Calculated properties

Within r²SCAN+rVV10, Mg₄In₃Bi₄ (Immm) is found to have an average interband contribution to Im(ε) in the 800–2500 nm range of 37.

Within DFT-r2SCAN, Pt12Zn3Ge (P4/mmm) is found to have an average interband contribution to Im(ε) in the 800–2500 nm range of 37.

GdNi₂P₂ (I4/mmm) was studied in DFT-r2SCAN, where its average interband contribution to Im(ε) in the 800–2500 nm range equals 27.

PdH (Fm-3m) was studied in DFT-r2SCAN, where its average interband contribution to Im(ε) in the 800–2500 nm range equals 8.3.

SrRhIr₂Ga₄ (R3̄m) was studied in DFT-r2SCAN, where its average interband contribution to Im(ε) in the 800–2500 nm range equals 27.

Within DFT-r2SCAN, Ca3YHf2As6 (C2/m) is found to have an average interband contribution to Im(ε) in the 800–2500 nm range of 10.

ScGaAl (P6̄m2) was studied in DFT-r2SCAN, where its average interband contribution to Im(ε) in the 800–2500 nm range equals 25.

Within DFT-r2SCAN, La₆CoIr₂Pt (R3) is found to have an average interband contribution to Im(ε) in the 800–2500 nm range of 33.

Within DFT-r2SCAN, ScMoC₂ (R3̄m) is found to have an average interband contribution to Im(ε) in the 800–2500 nm range of 15.

Within r²SCAN+rVV10, Th₄GeTe₄ (C2/m) is found to have an average interband contribution to Im(ε) in the 800–2500 nm range of 19.

Within DFT-r2SCAN, Zr₆AuC₄ (Cmcm) is found to have an average interband contribution to Im(ε) in the 800–2500 nm range of 32.

Zr₅Sn₂Si₂ (Cmce) was studied in DFT-r2SCAN, where its average interband contribution to Im(ε) in the 800–2500 nm range equals 30.

Nb8PdSi2Sb4 (I-42m) was studied in DFT-r2SCAN, where its average interband contribution to Im(ε) in the 800–2500 nm range equals 29.

Sr2In2Sn (C2/m) was studied in DFT-r2SCAN, where its average interband contribution to Im(ε) in the 800–2500 nm range equals 19.

SrLaNi₂As₂ (P3̄m1) was studied in DFT-r2SCAN, where its average interband contribution to Im(ε) in the 800–2500 nm range equals 18.

Within DFT-r2SCAN, FeNi₆Cu (P4/mmm) is found to have an average interband contribution to Im(ε) in the 800–2500 nm range of 40.

Ba₂Sr₄As₃F₂ (I4/mmm) was studied in r²SCAN+rVV10, where its average interband contribution to Im(ε) in the 800–2500 nm range equals 2.7.

Within DFT-r2SCAN, Ta2SnB (P63/mmc) is found to have an average interband contribution to Im(ε) in the 800–2500 nm range of 26.

Within DFT-r2SCAN, ordered SnTa₀.₅Nb₀.₅Se₂ (P6̄m2) is found to have an average interband contribution to Im(ε) in the 800–2500 nm range of 13.

Within DFT-r2SCAN, CePr3Pm2N6 (C2/m) is found to have an average interband contribution to Im(ε) in the 800–2500 nm range of 5.8.

Within DFT-r2SCAN, TiMo₂CoP₄ (P3̄m1) is found to have an average interband contribution to Im(ε) in the 800–2500 nm range of 25.

Within DFT-r2SCAN, Sr₅Pd₂Ga (I4/mcm) is found to have an average interband contribution to Im(ε) in the 800–2500 nm range of 29.

Within DFT-r2SCAN, Hf2Ni2Sn (Cmmm) is found to have an average interband contribution to Im(ε) in the 800–2500 nm range of 29.

Within DFT-r2SCAN, NiAl₆Ge₂ (P6̄2m) is found to have an average interband contribution to Im(ε) in the 800–2500 nm range of 48.